Simulation summary

compound  method  result
P substituting for Si in plane 2 (site 1, 4 Si neighbors) at the a-Co₀.₅₀Si₀.₅₀/Si interface, sample 2  HSE06 (VASP, unrelaxed, k points: 2)  ΔE_seg (bulk reference) -0.96 eV; shift in the Schottky barrier for electrons -0.510 eV
sample 4 of an amorphous Ti₀.₃₃(Si,Ge)0.67 contact on Si₀.₅Ge₀.₅ with the C dopant next to 1 Ti at void site 2 of the film  HSE06 + spin-orbit coupling  ΔE_seg (bulk reference) -0.75 eV; shift in the Schottky barrier for electrons 0.059 eV
Si-site P at the junction of amorphous Ti₀.₅₀Si₀.₅₀ with Si (sample no. 7, layer 2, site no. 1, local environment: 1 Ti, 4 Si)  r2SCAN (VASP, relaxed, k points: 4)  ΔE_seg (bulk reference) -0.41 eV; shift in the Schottky barrier for electrons -0.160 eV; volume expansion caused by the dopant -3.27 Å^3
sample 4 of an amorphous Ti₀.₃₃(Si,Ge)0.67 contact on Si₀.₅Ge₀.₅ with the B dopant next to 1 Ti at void site 2 of the film  r2SCAN (our DFT code, unrelaxed)  ΔE_seg (bulk reference) -0.2 eV; shift in the Schottky barrier for electrons 0.017 eV
Ge-site As impurity in the a-Ti₀.₅₀(Si,Ge)0.50 contact layer on Si₀.₅Ge₀.₅ (sample 6, site 6, coordination shell: 5 Ti, 2 Si)  r2SCAN (VASP, unrelaxed, k points: 4)  ΔE_seg (bulk reference) -1.10 eV; shift in the Schottky barrier for electrons -0.015 eV
Ge-site P impurity in the a-Ti₀.₅₀(Si,Ge)0.50 contact layer on Si₀.₅Ge₀.₅ (sample 10, site 11, coordination shell: 6 Ti, 2 Si)  HSE06 (VASP, unrelaxed, k points: 2)  ΔE_seg (bulk reference) -1.45 eV; shift in the Schottky barrier for electrons -0.004 eV
As for Si in plane 1 (site 2, with 2 Mo and 3 Si as neighbours) at a contact of amorphous Mo0.33Si0.67 on Si, sample 1  r2SCAN (VASP, unrelaxed)  ΔE_seg (bulk reference) -0.28 eV; shift in the Schottky barrier for electrons -0.065 eV
Sb_Ge defect with 5 Ti, 1 Ge and 1 Si neighbours in amorphous Ti₀.₅₀(Si,Ge)0.50 at its contact with the Si₀.₅Ge₀.₅ substrate (site 6, wide sample 4)  r2SCAN (VASP, relaxed)  ΔE_seg (bulk reference) -0.79 eV; shift in the Schottky barrier for electrons 0.004 eV; volume expansion caused by the dopant 4.71 Å^3
amorphous Ti₀.₅₀Ge₀.₅₀ contact on Ge (sample 1) with P in place of the Ge atom at site 3 in the film (adjacent to 5 Ti and 2 Ge)  HSE06 + spin-orbit coupling  ΔE_seg (bulk reference) -1.29 eV; shift in the Schottky barrier for electrons -0.056 eV
S substituting for Si in plane 1 (site 1, 4 Si neighbors) at the a-Ti₀.₃₃Si₀.₆₇/Si interface, sample 2  HSE06 + spin-orbit coupling  ΔE_seg (bulk reference) -1.82 eV; shift in the Schottky barrier for electrons -0.488 eV
Sn for Si in plane 3 (site 2, with 1 Ge and 3 Si as neighbours) at a contact of amorphous Ti0.33(Si,Ge)0.67 on Si0.5Ge0.5, sample 4  r2SCAN (VASP, relaxed, force limit: 0.01, spin orbit: False)  ΔE_seg (bulk reference) -0.14 eV; shift in the Schottky barrier for electrons 0.031 eV; volume expansion caused by the dopant 7.72 Å^3
Ga-for-Si substitution in layer 3 of a-Ti₀.₅₀(Si,Ge)0.50/Si₀.₅Ge₀.₅ interface sample 3 (site 1, NN: 2 Ge + 2 Si)  r2SCAN (our DFT code, on VASP's structure)  ΔE_seg (bulk reference) -0.36 eV; shift in the Schottky barrier for electrons 0.257 eV
B substituting for Si in plane 2 (site 2, 4 Si neighbors) at the a-Ti₀.₅₀Si₀.₅₀/Si interface, sample 10  r2SCAN (our DFT code, unrelaxed)  ΔE_seg (bulk reference) -0.43 eV; shift in the Schottky barrier for electrons 0.410 eV
As for Si in plane 1 (site 1, with 2 Pt and 2 Si as neighbours) at a contact of amorphous Pt0.50Si0.50 on Si, sample 2  r2SCAN (our DFT code, on VASP's structure, spin orbit: False)  ΔE_seg (bulk reference) -0.75 eV; shift in the Schottky barrier for electrons -0.131 eV
interstitial C in the amorphous film of an a-Ti₀.₅₀Ge₀.₅₀/Ge contact (site 1, 3 Ti and 1 Ge neighbors, sample 2)  HSE06 + spin-orbit coupling  ΔE_seg (bulk reference) -0.8 eV; shift in the Schottky barrier for electrons 0.04 eV
Al substituting for Si in plane 2 (site 2, 4 Si neighbors) at the a-Ti₀.₃₃Si₀.₆₇/Si interface, sample 4  r2SCAN (VASP, relaxed)  ΔE_seg (bulk reference) -0.48 eV; shift in the Schottky barrier for electrons 0.410 eV; volume expansion caused by the dopant 1.39 Å^3
Si-site Ga at the junction of amorphous Ti₀.₃₃Si₀.₆₇ with Si (sample no. 4, layer 1, site no. 3, local environment: 1 Ti, 3 Si)  HSE06 + spin-orbit coupling  ΔE_seg (bulk reference) -1.20 eV; shift in the Schottky barrier for electrons 0.140 eV
substitutional Al on Ge site 3 of plane 5, with 1 Ge and 3 Si nearest neighbors, in sample 4 of an amorphous Ti₀.₅₀(Si,Ge)0.50 contact to Si₀.₅Ge₀.₅  HSE06 + spin-orbit coupling  ΔE_seg (bulk reference) -0.46 eV; shift in the Schottky barrier for electrons 0.780 eV
In_Ge defect with 4 Ti, 2 Ge and 1 Si neighbours in amorphous Ti₀.₅₀(Si,Ge)0.50 at its contact with the Si₀.₅Ge₀.₅ substrate (site 11, wide sample 4)  r2SCAN (VASP, relaxed, k points: 3, spin orbit: False)  ΔE_seg (bulk reference) -0.89 eV; shift in the Schottky barrier for electrons 0.01 eV; volume expansion caused by the dopant 6.26 Å^3
Sn substituting for Si in plane 3 (site 1, 4 Si neighbors) at the a-Ti₀.₅₀Si₀.₅₀/Si interface, sample 7  r2SCAN (VASP, unrelaxed, k points: 4, spin orbit: False)  ΔE_seg (bulk reference) 0.14 eV; shift in the Schottky barrier for electrons -0.017 eV
Si-site B at the junction of amorphous Co₀.₅₀Si₀.₅₀ with Si (sample no. 4, layer 1, site no. 3, local environment: 3 Co, 2 Si)  r2SCAN (our DFT code, on VASP's structure)  ΔE_seg (bulk reference) 0.28 eV; shift in the Schottky barrier for electrons 0.130 eV
Sb substituting for Si in plane 2 (site 1, 4 Si neighbors) at the a-Ni₀.₅₀Si₀.₅₀/Si interface, sample 3  HSE06 + spin-orbit coupling  ΔE_seg (bulk reference) -0.86 eV; shift in the Schottky barrier for electrons -0.638 eV
a-Ti₀.₅₀(Si,Ge)0.50/Si₀.₅Ge₀.₅ (wide contact sample 3, dopant: Se on Ge, plane 5, site 8, NN: 1 Ge, 3 Si)  r2SCAN (VASP, relaxed, k points: 3)  ΔE_seg (bulk reference) -0.65 eV; shift in the Schottky barrier for electrons -0.591 eV; volume expansion caused by the dopant 5.33 Å^3
S_Si at the a-Ti₀.₅₀(Si,Ge)0.50/Si₀.₅Ge₀.₅ contact (wide sample 6, layer 3, site 3, nearest neighbors: 4 Si)  HSE06 (VASP, unrelaxed)  ΔE_seg (bulk reference) -0.77 eV; shift in the Schottky barrier for electrons -0.625 eV
Ga substituting for Si in plane 3 (site 4, 4 Si neighbors) at the a-Co₀.₅₀Si₀.₅₀/Si interface, sample 3  r2SCAN (our DFT code, on VASP's structure)  ΔE_seg (bulk reference) -0.38 eV; shift in the Schottky barrier for electrons 0.500 eV
Sb for Si in plane 4 (site 1, with 4 Si as neighbours) at a contact of amorphous Ti0.50Si0.50 on Si, sample 17  HSE06 + spin-orbit coupling  ΔE_seg (bulk reference) -0.39 eV; shift in the Schottky barrier for electrons -0.688 eV
Sn for Si in plane 4 (site 3, with 4 Si as neighbours) at a contact of amorphous Mo0.33Si0.67 on Si, sample 2  r2SCAN (VASP, unrelaxed, k points: 4, spin orbit: False)  ΔE_seg (bulk reference) -0.08 eV; shift in the Schottky barrier for electrons -0.009 eV
Si-site Se at the junction of amorphous Co₀.₅₀Si₀.₅₀ with Si (sample no. 2, layer 2, site no. 4, local environment: 1 Co, 4 Si)  HSE06 + spin-orbit coupling  ΔE_seg (bulk reference) -1.70 eV; shift in the Schottky barrier for electrons -0.660 eV
amorphous Ti₀.₅₀Si₀.₅₀ contact on Si (sample 4) with As in place of the Si atom at site 1 in the film (adjacent to 1 Ti and 3 Si)  HSE06 + spin-orbit coupling  ΔE_seg (bulk reference) -0.88 eV; shift in the Schottky barrier for electrons -0.036 eV
interstitial C in an amorphous Ti₀.₅₀Si₀.₅₀ contact film on Si (site 2, coordinated to 1 Ti, sample 4)  HSE06 + spin-orbit coupling  ΔE_seg (bulk reference) -1.07 eV; shift in the Schottky barrier for electrons 0.262 eV
Al substituting for Si in plane 4 (site 1, 4 Si neighbors) at the a-Co₀.₅₀Si₀.₅₀/Si interface, sample 1  HSE06 + spin-orbit coupling  ΔE_seg (bulk reference) -0.4 eV; shift in the Schottky barrier for electrons 0.440 eV
Sn for Si in plane 3 (site 3, with 4 Si as neighbours) at a contact of amorphous Ni0.50Si0.50 on Si, sample 4  r2SCAN (our DFT code, on VASP's structure, spin orbit: False)  ΔE_seg (bulk reference) -0.16 eV; shift in the Schottky barrier for electrons -0.017 eV